Calculated properties

compound, space group, case, theory, remark, result
TaIrSi, "F-43m, #216", -, PBEsol, -, calculated band gap 0.7 eV
anti-ThCr2Si2-type Gd2BiO2, -, "under biaxial strain of +2% in the (001) plane, other dimensions fixed", HSE06, -, net magnetic moment 2.8 μB per atom
GaBAs2, "R3m, #160", under an applied pressure of 2.5 GPa, TASK, -, calculated band gap 1.0 eV
BaRuIrGe2, "I-4m2, #119", -, LDA, -, formation energy -0.6 eV per atom
CaPbCdO2Br2, Cm, -, PBEsol, -, volume 21 Å³ per atom
MgGa2PbN4, Pmm2, -, mBJ, -, calculated band gap 1.0 eV
SrGaN, "P4/nmm, #129", -1% uniaxial deformation along [100], optB88-vdW, -, volume 19 Å³ per atom
InGaPSb, Pmn21, -, PBEsol, -, calculated band gap 0.0 eV
Mo3N, "P6_322, #182", cell parameters taken from Ti3N, MACE-MPA-0 (machine-learned potential), -, lowest optical phonon at the zone centre (negative if imaginary) 72.54 cm⁻¹
Na3Sr2CaAsSb2, "Amm2, #38", -, r²SCAN+SOC, -, volume 29 Å³ per atom
Ga4Al3PAs6, "R3m, #160", -, HSE06, without LO-TO splitting, highest zone-center phonon frequency 413 cm⁻¹
Cd3Al3SbAs2Se3, "Cm, #8", -, HSE06, -, calculated band gap 1.8 eV
AuCuIn2O4, "P-6m2, #187", under an applied pressure of 4 GPa, HSE06, without LO-TO splitting, highest zone-center phonon frequency 736 cm⁻¹
KTlS, "P2_1/m, #11", -, PET-OMat-S+D3(BJ) (machine-learned potential), -, formation energy -0.8 eV per atom
CsInBr3, Fm-3m, -, HSE06, -, calculated smallest direct gap 1.698 eV
ScAl2N3, "I-4m2, #119", under an applied pressure of 10 GPa, PBEsol, -, volume 11 Å³ per atom